Within PBEsol ΔSCF on r²SCAN+rVV10 geometries, a C atom (bonded to 2 H, O and C; one of 4 alike) of intact adsorbed Hf(OEt)4 on SiO2 (amorphous, 4.1 surface OH per nm²) (coverage 0.34 per nm²) (remark: not checked against measurements; one small patch, and a learned potential made the glass; the surface is metastable, as it has a lower form; at best metastable, as a reacted form is lower) is found to have a core-level C 1s binding-energy shift (relative to C bonded to 2 H, O and C in gaseous Hf(OEt)4) of 0.00 eV.
A C atom (in C9H21O3Ti; bonded to H, O and 2 C; one of 3 alike) of the adsorbed product of the step O-H* + Ti(OiPr)4 → O-Ti(OiPr)3* + iPrOH on OH-terminated m-HfO2(001) (7.6 bridging OH nm⁻²) (coverage 0.95 per nm²) was studied in r²SCAN ΔSCF on r²SCAN+rVV10 geometries (remark: not checked against measurements; the product may have lower forms), where its core-level C 1s binding-energy shift (relative to C bonded to H, O and 2 C in gaseous Ti(OiPr)4) equals -0.32 eV, its initial-state part of the C 1s shift (relative to C bonded to H, O and 2 C in gaseous Ti(OiPr)4) equals 0.61 eV and its final-state (screening) part of the C 1s shift (relative to C bonded to H, O and 2 C in gaseous Ti(OiPr)4) equals -0.93 eV.